Task: estimate the B2GP-PLYP-D3(BJ)//ωB97X-D3(BJ) result for the gas-phase dissociative electron attachment e⁻ + BMe(NH2) → BMe + NH2⁻ (remark: not checked against measurements).
Answer: thermochemical onset at 0 K 3.99 eV

Task: estimate the r2SCAN meta-GGA result for Al substituting for Hf neighboring an O-site vacancy in ordered Hf0.5Zr0.5O2 (Pc) (polar orthorhombic phase, Hf and Zr in alternate (001) planes, charge +1, on the O site with 2 Hf at 2.04 to 2.13 Å and 1 Zr at 2.17 Å) (remark: such values missed their lab check, which had only other elements).
Answer: initial-state Zr 3d core-level binding energy shift relative to the pristine crystal for an atom 3.2 Å from the defect center 0.18 eV, initial-state Hf 4f core-level binding energy shift relative to the pristine crystal for an atom 3.3 Å from the defect center 0.12 eV, initial-state Zr 3d core-level binding energy shift relative to the pristine crystal for an atom 3.4 Å from the defect center 0.31 eV, initial-state Zr 3d core-level binding energy shift relative to the pristine crystal for an atom 3.9 Å from the defect center 0.04 eV and initial-state Zr 3d core-level binding energy shift relative to the pristine crystal for an atom 5.6 Å from the defect center 0.38 eV

Q: What does HSE06 on r2SCAN geometries give for a Ga atom (bonded to 4 O; 2.49 Å from the defect) at an O vacancy holding two H (charge 0; as two H on metals; the missing O was bonded to 1 In and 2 Ga; nearest metals Ga at 1.8 Å, In at 2.1 Å, Ga at 2.9 Å, Ga at 3.0 Å and Ga at 3.3 Å) in amorphous indium gallium oxide with an atomic In:Ga ratio of 1:1 (remark: such values missed their lab check; a learned potential made the glass; includes a lasting rearrangement of the glass)?
A: The ⁷¹Ga quadrupole coupling constant (C_Q) is 29.1 MHz.

Task: estimate the DD-r2SCAN result for a Si-site vacancy in α-quartz silicon dioxide (P3_221) (net spin 0 μB at charge 0 and 1 μB at charge -1, in a metastable form at charge -1) (remark: a lower electronic state was found; one charge is never the lowest (negative U); one vibration describes it poorly; from an extrapolated curve; such values missed their lab check).
Answer: Huang–Rhys factor for lattice relaxation after the charge-state change 0 → -1, evaluated in charge state -1 240